AsCl₃F₆HOP (Pnma, #62) by r2SCAN+rVV10 → cell volume per atom 16.4 Å3/atom